First-principles data

Crystal & Symmetry & Theory & Single-crystal elastic constant C33 [GPa] & Single-crystal elastic constant C44 [GPa] & Single-crystal elastic constant C66 [GPa] & expt. \\
\hline
fluorite-type SrCl2 & Fm-3m & vdW-DF2 & 68.9 & 8.4 & 8.4 & C44 9.45 GPa (fluorite, single crystal, 300 K, ultrasonic) \\
normal spinel MgAl2O4 & - & vdW-DF2 & 251 & 144 & 144 & C44 156.2 GPa (spinel, single crystal, 298 K, natural crystal, adiabatic, cation-disordered by quenching from about 1060 K, rectangular parallelepiped resonance) \\